{"compound": "C15Bi2O15W3", "space_group": "P-1, #2", "system": "under an applied pressure of 1.5 GPa", "method": "DFT-LDA", "theoretical band-gap energy [eV]": 2.0}
{"compound": "Cr4TlGa", "space_group": "P4/nmm, #129", "method": "DFT (PBEsol)", "remark": "doubtful", "theoretical band-gap energy [eV]": 0.0}
{"compound": "Ti7W5", "space_group": "Cmmm, #65", "system": "biaxial ε_∥ = +1.5%, (001) plane", "method": "r2SCAN meta-GGA", "theoretical band-gap energy [eV]": 0.0}
{"compound": "Fe5Ga", "space_group": "C2/m, #12", "system": "spin polarization neglected", "method": "HSE06 hybrid DFT", "theoretical band-gap energy [eV]": 0.0}
{"compound": "TaNbCN", "space_group": "P-1, #2", "method": "r2SCAN meta-GGA", "theoretical band-gap energy [eV]": 0.0}
{"compound": "orthorhombic BeSiN2", "space_group": "Pna21", "system": "-1.5% biaxial strain in the (010) plane, other dimensions held", "method": "HSE06 hybrid DFT", "theoretical band-gap energy [eV]": 6.5}
{"compound": "PdPtNiTe6", "space_group": "P312, #149", "method": "HSE06 hybrid DFT", "theoretical band-gap energy [eV]": 0.0}
{"compound": "Sc4AsTeSe3", "space_group": "P1", "system": "P1 order", "method": "HSE06 hybrid DFT", "theoretical band-gap energy [eV]": 0.0}